DFT results

HSE06 run on RbLiTeO3 (R3m) finished: calculated smallest direct band-gap energy Eg,dir = 3.95 eV
HSE06 run on potassium silver nitride K3Ag3N2 (R-3m) finished: calculated smallest direct band-gap energy Eg,dir = 1.74 eV
r2SCAN run on scheelite-type CaZnF4 finished: calculated smallest direct band-gap energy Eg,dir = 6.05 eV
HSE06 run on thallium titanium oxide Tl2TiO3 (Cmcm) finished: calculated smallest direct band-gap energy Eg,dir = 3.29 eV
HSE06 run on Cs2(CN)(N3) (Pnma) finished: calculated smallest direct band-gap energy Eg,dir = 5.64 eV
HSE06 run on Pb2InNbO6 (Cm) finished: calculated smallest direct band-gap energy Eg,dir = 3.71 eV, mass per unit volume = 8.30 g/cm^3, decomposition energy (negative if stable) = 28 meV per atom
HSE06 run on Hg(SeCN)2 (P2_1/c) finished: calculated smallest direct band-gap energy Eg,dir = 3.32 eV
HSE06 run on AuSbTe2 (P3m1) finished: calculated smallest direct band-gap energy Eg,dir = 0.55 eV, mass per unit volume = 7.73 g/cm^3